Q: What does r2SCAN+rVV10+SOC give for HfSn2S4Se2 (space group Cm)?
A: The energy relative to the composition-weighted average of Sn3S4Se2 and Hf3S4Se2 in their Cm forms is 45.63 meV per atom.